- Au3Pb [Pm-3m], on the lattice of Pd3Pb: PBEsol+SOC (remark: doubtful) mean Fermi velocity 8.241 10⁵ m/s
- K4IF3 [Pm-3m, cubic]: PBEsol volume 28.1 Å³/atom
- TiSiC2 [P-4m2]: WC calculated band gap 0.37 eV
- rock-salt LiCl [Fm-3m, cubic]: PBEsol shear modulus (Hill average) 23.73 GPa, Young's modulus (Hill average) 58.12 GPa, elastic constant C11 63.55 GPa, elastic constant C12 20.95 GPa, elastic constant C44 25.51 GPa; vs experiment: shear modulus 19.3 GPa, Young's modulus 47.97 GPa (NaCl structure, polycrystal, 298 K, Voigt-Reuss-Hill average of single-crystal constants, from single-crystal elastic constants), C11 49.3 GPa (cubic, 298 K), C12 22.8 GPa (rock-salt, single crystal, 298 K), C44 24.6 GPa (single crystal, 300 K)